First-principles data

compound & symmetry & system & method & remark & result \\
\hline
rhombohedral PtCu₆ & No. 166 & Ag-on-Pt substitution, site fraction 1/4 & HISS & - & DOS within ~0.4 eV of E_F 0.207 states/eV per atom \\
trigonal Ba₂Zn₂O₂SeTe & No. 156 & - & r²SCAN+D3(BJ)-ATM & - & mean atomic volume 24.1 Å³/atom \\
cubic AuCu₄Sn & No. 216 & neutral antisite Au on the Sn sublattice, pure-element reservoirs, 24-atom supercell & optB88-vdW & doubtful: it includes the strain energy of another functional's geometry & energy of formation -0.16 eV \\
rhombohedral VZn₃Ga₃ & No. 166 & neutral antisite vanadium on the Zn sublattice, 28-atom simulation cell & GGA-PBEsol & doubtful & total spin magnetic moment of the cell 0.182 Bohr magnetons \\
monoclinic La₂Ir₂Cu & No. 12 & neutral antisite Cu on the Ir sublattice, 30-atom simulation cell & optB88-vdW & - & DOS within ~0.4 eV of E_F 0.632 states/eV per atom \\
InGa3Al4N8 & P1 & - & HSE & - & theoretical maximum bandgap in the neighbourhood of the Fermi energy 3.220 eV; theoretical energy of the lowest unoccupied state relative to the highest occupied state 3.220 eV \\
monoclinic RbSO₂H & No. 12 & Ba-on-Rb substitution (5-fold site), site fraction 1/8 & HSE & - & theoretical maximum bandgap in the neighbourhood of the Fermi energy 1.815 eV; theoretical energy of the lowest unoccupied state relative to the highest occupied state 1.815 eV; total spin magnetic moment of the cell 1 Bohr magnetons; largest single-site spin moment (m_max) 0.354 Bohr magnetons \\
Pd₄Si & - & (101)-cut slab, ca. 9 Å thick, outermost palladium exchanged for silver & vdW-DF2 & - & theoretical bandgap energy 0.00 eV \\
rhombohedral Te₂As₂Se & No. 166 & 2D sheet, thickness of 2 layers & LAK & - & conduction band minimum below the vacuum level 3.88 eV \\
tetragonal ordered Mg₀.₂Cd₀.₈O(100) surface & No. 82 & slab thickness = 7.8 Å & HSE03 & - & theoretical bandgap energy 0.96 eV \\
hexagonal BaCrS₃ & No. 194 & - & SevenNet-l3i5 (machine-learned potential) & without LO-TO splitting & highest phonon wavenumber at q = 0 (without LO–TO splitting) 350 1/cm \\
Pd3Ni4 & R3m & (11-20) surface, 5.2 Å film & GGA-PBEsol & - & E_surf 2.14 J m-2 \\